LaNiIrGe2 (I-4m2) was studied in r²SCAN, where its E_form equals -0.74 eV/atom.

Within r²SCAN+U, Cu2(HF)2(HF2)F2 (C2/c, monoclinic) is found to have an E_form of -1.61 eV/atom.

MnIr2 (Cm, monoclinic) was studied in r²SCAN, where its E_form equals -0.28 eV/atom.

BaAuScTe3 (C2/m, monoclinic) was studied in r²SCAN+rVV10, where its E_form equals -1.23 eV/atom.

AgTcO4Br (C2/m, monoclinic) was studied in r²SCAN, where its E_form equals -1.01 eV/atom.

La2Pd6GaB (Pmmn, orthorhombic) was studied in r²SCAN, where its E_form equals -0.76 eV/atom.

VSi2O6 (C2/c, monoclinic) was studied in r²SCAN+U, where its E_form equals -2.84 eV/atom.

Within r²SCAN+rVV10, Sr3Al2Bi4 (C2/c, monoclinic) is found to have an E_form of -0.70 eV/atom.